First-principles data

With MACE-MPA-0 (machine-learned potential), we obtain for SnPb₄Te₅ (C2/m, monoclinic) a ΔEf of -0.4 eV per atom.
With r2SCAN, we obtain for Ge₂SbAuTe₅ (P3m1, trigonal) (remark: doubtful: it includes the strain energy of another functional's geometry) a ΔEf of 0.0 eV per atom.
With r2SCAN, we obtain for PtW (P4/mmm, tetragonal) (remark: doubtful: it includes the strain energy of another functional's geometry) a ΔEf of -0.2 eV per atom.
With r2SCAN, we obtain for ordered GeS₀.₅Se₀.₂₅Te₀.₂₅ (Pm, monoclinic) (remark: doubtful: it includes the strain energy of another functional's geometry) a ΔEf of -0.2 eV per atom.
With PET-OMat-S (machine-learned potential), we obtain for Cu₃Co₂IrMoW (Pm, monoclinic) a ΔEf of 0.1 eV per atom.
Calculations on a nanosheet of Bi₄Sb₂Te₉ (C2/m, monoclinic) (1 layer) with rVV10 yield a ΔEf of -0.1 eV per atom.
With SCAN, we obtain for TiSiO₄ (Cmmm, orthorhombic) (remark: doubtful: it includes the strain energy of another functional's geometry) a ΔEf of -3.1 eV per atom.
Calculations on SnBiSbTe4 (R-3m) with LDA (remark: doubtful: it includes the strain energy of another functional's geometry) yield a ΔEf of -0.2 eV per atom.
Calculations on IrO₂ (P4₂/mnm, tetragonal) with PBEsol yield a ΔEf of -0.9 eV per atom. Experiment gives IrO2 (P42/mnm) a formation enthalpy of -242.7 kJ/mol (298.15 K).
Calculations on chalcopyrite MgSiP₂ with PBEsol yield a ΔEf of -0.4 eV per atom.
With r2SCAN+rVV10, we obtain for a nanosheet of ordered BiSbSe₀.₅Te₂.₅ (C2/m, monoclinic) (1 layer) (remark: doubtful: it includes the strain energy of another functional's geometry) a ΔEf of -0.2 eV per atom.
Calculations on ScAlO₃ (P3m1, trigonal) with MACE-MPA-0+D3(BJ) (machine-learned potential) yield a ΔEf of -3.3 eV per atom.